First-principles data

Crystal	Case	Theory	Remark	Result
β-Si3N4(0001) with 6.0 Si-H and 6.0 NH per nm²	reaction Si-H* + RuCp2 → Si-Ru(C5H5)* + CpH (RuCp2 = bis(cyclopentadienyl)ruthenium), 1.50 nm² cell, gas at 10 Pa	transition-state theory on HSE06-D3(BJ)//r2SCAN+rVV10	r2SCAN+rVV10 missed its lab check on sticking probabilities; a lower path may exist	Arrhenius activation energy of the reaction from the adsorbed state at 250 °C 2.71 eV; base-10 logarithm of the unimolecular rate constant from the adsorbed state in s⁻¹ at 250 °C -13.5; decadic logarithm of the reverse reaction rate constant, k in s⁻¹, at 250 °C 7.5; log10 of the reactive sticking coefficient at 250 °C -23.8
bare a-HfO₂	reaction Hf(OtBu)4 → Hf(OtBu)3* + OtBu* (Hf(OtBu)4 = tetrakis(tert-butoxo)hafnium), cell footprint 1.19 nm², gas pressure set to 10 Pa	transition-state theory on ωB97M-V//r2SCAN+rVV10	r2SCAN+rVV10 missed its lab check on sticking probabilities; crowded by its periodic images; one patch of a glass that a learned potential made	Arrhenius activation energy of the reaction from the adsorbed state at 250 °C 0.50 eV; base-10 logarithm of the unimolecular rate constant from the adsorbed state in s⁻¹ at 250 °C 7.7; decadic logarithm of the reverse reaction rate constant, k in s⁻¹, at 250 °C 7.2; lg(rf / s⁻¹) per site, reverse reaction excluded, T = 250 °C 4.0
bare Ru(0001)	reaction Ru(acac)2(CO)2 → Ru(acac)2(CO)* + CO* (Ru(acac)2(CO)2 = bis(acetylacetonato)dicarbonylruthenium) at a full inhibitor layer of acetylacetone (enol) (bound by Hacac → C5H7O2* + ½ H2; 2.5 per nm²), less one molecule per cell,, 1.57 nm² cell, gas at 10 Pa	transition-state theory on rev-vdW-DF2//r2SCAN+rVV10	not checked against measurements; with estimated vibrations	Arrhenius activation energy of the reaction from the adsorbed state at 250 °C 0.43 eV; base-10 logarithm of the unimolecular rate constant from the adsorbed state in s⁻¹ at 250 °C 9.0; decadic logarithm of the reverse reaction rate constant, k in s⁻¹, at 250 °C 11.0; lg(rf / s⁻¹) per site, reverse reaction excluded, T = 250 °C 4.1
pristine (100) surface of TiN	reaction [C4H9S]* + AlH3(NMe3) → H* + [C4H9S]AlH2(NMe3) (AlH3(NMe3) = trihydrido(trimethylamine)aluminium) at a full inhibitor layer of butanethiol (bound by BuSH → C4H9S* + ½ H2; 5.6 per nm²), less one molecule per cell,, cell footprint 1.78 nm², gas pressure set to 10 Pa	transition-state theory on rev-vdW-DF2//r2SCAN+rVV10	not checked against measurements; from a constrained structure, not a true saddle; its electronic state is in doubt; the products lie above the transition state; the reference layer relaxed to a lower form; the top may be a constrained point on the way into the layer; with estimated vibrations	Arrhenius activation energy of the reaction from the adsorbed state at 250 °C 0.61 eV; base-10 logarithm of the unimolecular rate constant from the adsorbed state in s⁻¹ at 250 °C 6.2
amorphous SiO2 with 4.1 OH per nm²	reaction O-H* + Ir(MeCp)(chd) → O-Ir(chd)* + MeCpH (Ir(MeCp)(chd) = (1,3-cyclohexadiene)(methylcyclopentadienyl)iridium) at a full inhibitor layer of (dimethylamino)trimethylsilane (bound by SiMe3(NMe2) + H* → SiC3H9* + C2H7N; 2.8 per nm²), less one molecule per cell,, 1.45 nm² cell, gas at 10 Pa	transition-state theory on optB88-vdW//r2SCAN+rVV10	not checked against measurements; one patch of a glass that a learned potential made; the slab has a lower form; with estimated vibrations	Arrhenius activation energy of the reaction from the adsorbed state at 250 °C 1.71 eV; base-10 logarithm of the unimolecular rate constant from the adsorbed state in s⁻¹ at 250 °C -3.0; decadic logarithm of the reverse reaction rate constant, k in s⁻¹, at 250 °C 8.1; decadic logarithm of the rate constant for release of the gaseous product from the surface in s⁻¹ at 250 °C 12.3; log10 of the reactive sticking coefficient at 250 °C -13.3
bare (110) face of tungsten	reaction [C4H9S]* + Hf(MeCp)2Me2 → Me* + [C4H9S]Hf(MeCp)2Me (Hf(MeCp)2Me2 = dimethylbis(methylcyclopentadienyl)hafnium) at a full inhibitor layer of butanethiol (bound by BuSH → C4H9S* + ½ H2; 6.1 per nm²), cell footprint 1.48 nm², gas pressure set to 10 Pa	transition-state theory on rev-vdW-DF2//r2SCAN+rVV10	not checked against measurements; a structure isn't fully relaxed; an inhibitor lifts off the surface, over an unknown barrier; from a constrained structure, not a true saddle; with estimated vibrations	Arrhenius activation energy of the reaction from the adsorbed state at 250 °C 4.82 eV; base-10 logarithm of the unimolecular rate constant from the adsorbed state in s⁻¹ at 250 °C -35.2; log10 of the reactive sticking coefficient at 250 °C -50.4
wurtzite CoO(0001) with 5.7 bridging OH per nm² (a model of native cobalt oxide)	reaction Mo(C6H6)2 → Mo(C6H6)* + C6H6, cell footprint 1.40 nm², gas pressure set to 10 Pa	transition-state theory on HSE06-D3(BJ)//r2SCAN+rVV10	r2SCAN+rVV10 missed its lab check on sticking probabilities; a lower path may exist	Arrhenius activation energy of the reaction from the adsorbed state at 250 °C 1.06 eV; base-10 logarithm of the unimolecular rate constant from the adsorbed state in s⁻¹ at 250 °C 2.7; decadic logarithm of the reverse reaction rate constant, k in s⁻¹, at 250 °C 10.7
bare (0001) face of cobalt	reaction HfCp2Cl2 → C10H9Cl2Hf* + H* (by C-H scission; HfCp2Cl2 = dichlorobis(cyclopentadienyl)hafnium), cell footprint 0.84 nm², gas pressure set to 10 Pa	transition-state theory on rev-vdW-DF2//r2SCAN+rVV10	this method missed its lab check on sticking probabilities; crowded by its periodic images; the adsorbed molecule has a nearly broken bond; with estimated vibrations	Arrhenius activation energy of the reaction from the adsorbed state at 250 °C 0.85 eV; base-10 logarithm of the unimolecular rate constant from the adsorbed state in s⁻¹ at 250 °C 3.8